Calculated properties

crystal; symmetry; system; measured; theory; result
monoclinic Ga₅AlPAs₅; #6; -; -; DFT-PBE; "length of lattice vector a 6.982 Å; unit-cell parameter b 4.037 Å; lattice constant c 9.876 Å"
ZrMoTe4; P-6m2; Br substituting for Te (next to 3 Mo), 6.25% Br; -; rev-vdW-DF2; "length of lattice vector a 3.705 Å; lattice constant c 13.94 Å; average distance from the impurity site to the 3 nearest atoms 2.655 Å; relative variation of the volume per atom -0.609 %"
Cd3Hg3STe5; Cm; -; -; DFT-PBEsol; "length of lattice vector a 16.79 Å; unit-cell parameter b 4.511 Å; lattice constant c 10.77 Å"
Ge; -; -; a = 5.658 Å (diamond, table headed low temperature), density 5.32 g/cm³ (fcc, 293 K); DFT-PBE; "length of lattice vector a 5.768 Å; ρ_calc 5.028 g/cm3; mean NN distance 2.498 Å; average distance from Ge to its 4 nearest neighbors 2.498 Å"
trigonal GeSi₃; #156; under -1.5% of biaxial strain in the (0001) plane; -; DFT-PBE; "length of lattice vector a 3.844 Å; lattice constant c 6.478 Å"
hexagonal TaB₂; -; -; a = 3.088, c = 3.226 Å (hexagonal), density 12.6 g/cm³ (298 K); DFT-PBE; "length of lattice vector a 3.098 Å; lattice constant c 3.329 Å; ρ_calc 12.16 g/cm3; mean NN distance 2.007 Å; average distance from Ta to its 12 nearest neighbors 2.443 Å"
Y2GeSiO7; Cm; Cl substituting for O (site 5 of 5), 1 in 21; -; DFT-PBE; "length of lattice vector a 7.059 Å; unit-cell parameter b 9.131 Å; lattice constant c 4.985 Å; average nearest-neighbor distance at the doped site 2.103 Å; relative variation of the volume per atom 2.541 %"
hexagonal MoTe₂; -; W_Mo defect, under +2% of biaxial strain in the (0001) plane, 1 in 8; -; rev-vdW-DF2; "length of lattice vector a 3.604 Å; lattice constant c 13.91 Å; average distance from the impurity site to the 6 nearest atoms 2.747 Å; relative variation of the volume per atom 0.045 %"
BeZn3S4; P3m1; P substituting for S (site 2 of 4), 1 in 16; -; DFT (r2SCAN); "length of lattice vector a 3.710 Å; lattice constant c 12.30 Å; average distance from the impurity site to the 4 nearest atoms 2.243 Å; relative variation of the volume per atom 0.090 %"
SnSiC2; P-4m2; B substituting for C, 1 in 16; -; DFT-PBE; "length of lattice vector a 3.330 Å; lattice constant c 4.809 Å; average distance from the impurity site to the 4 nearest atoms 2.103 Å; relative variation of the volume per atom 1.166 %"
tetragonal Li₂Fe₂PAs; #99; Mg_Li defect (next to 4 As, 4 Fe and 1 P), 6.25% Mg; -; DFT-PBEsol; "length of lattice vector a 3.719 Å; lattice constant c 5.953 Å; average distance from the impurity site to the 9 nearest atoms 2.758 Å; relative variation of the volume per atom 0.357 %"
hexagonal Ta₃AlC₂; #194; Fe_Al defect, 16.7% Fe; -; DFT-PBE; "length of lattice vector a 3.108 Å; lattice constant c 19.19 Å; average distance from the impurity site to the 12 nearest atoms 2.977 Å; relative variation of the volume per atom -0.074 %"
rutile (TiO₂); -; In_Ti defect, 1 in 8; -; DFT-PBEsol; "length of lattice vector a 4.641 Å; lattice constant c 2.988 Å; average distance from the impurity site to the 6 nearest atoms 2.128 Å; relative variation of the volume per atom 3.597 %"
hexagonal ZrSiC₂; #186; Sc_Zr defect, under +1% of biaxial strain in the (0001) plane (on the ordered crystal's own axes), 12.5% Sc; -; DFT-PBEsol; "length of lattice vector a 3.319 Å; lattice constant c 11.17 Å; average distance from the impurity site to the 4 nearest atoms 2.167 Å; relative variation of the volume per atom -0.064 %"
Ru; Fm-3m; -; Ru (hcp, P63/mmc): density 12.1 g/cm³; DFT-PBEsol; "length of lattice vector a 3.768 Å; ρ_calc 12.55 g/cm3; mean NN distance 2.665 Å; average distance from Ru to its 12 nearest neighbors 2.665 Å"
orthorhombic MoSSe; #62; -; -; r2SCAN+D3(BJ); "length of lattice vector a 12.82 Å; unit-cell parameter b 3.233 Å; lattice constant c 5.591 Å"
Ta2NiSe5; Cmcm; -; -; PBE+D3(BJ); "length of lattice vector a 3.443 Å; unit-cell parameter b 12.68 Å; lattice constant c 15.56 Å; ρ_calc 7.974 g/cm3; mean NN distance 2.466 Å; mean interlayer spacing ⟨d⟩ 6.342 Å"
tetragonal Ag₂O; #134; N_O defect, under -0.8% of biaxial strain in the (001) plane, 25% N; -; DFT-PBEsol; "length of lattice vector a 4.666 Å; average distance from the impurity site to the 4 nearest atoms 1.993 Å; relative variation of the volume per atom -1.862 %"
lacunar spinel GaNb₄Se₈; -; Te_Se defect (3-fold site), 3.12% Te; -; DFT (r2SCAN); "length of lattice vector a 10.51 Å; average distance from the impurity site to the 3 nearest atoms 2.729 Å; relative variation of the volume per atom 0.624 %"
hexagonal HfWN₂; #187; -; -; DFT (r2SCAN); "length of lattice vector a 2.931 Å; lattice constant c 5.891 Å"
orthorhombic PdNiSi₂; #26; -; -; DFT-PBEsol; "length of lattice vector a 3.376 Å; unit-cell parameter b 5.839 Å; lattice constant c 5.346 Å"
rhombohedral Rh₄SbAs; #166; -; -; DFT-PBEsol; "length of lattice vector a 4.117 Å; lattice constant c 20.20 Å"
monoclinic Pb₄S₂SeTe; #8; As_S defect (site 2 of 2), 25% As; -; DFT-PBE; "length of lattice vector a 14.63 Å; unit-cell parameter b 4.342 Å; average distance from the impurity site to the 6 nearest atoms 3.019 Å"
rhombohedral Nb₂W₃Mo₂; #160; -; -; DFT-PBEsol; "length of lattice vector a 4.482 Å; lattice constant c 19.33 Å"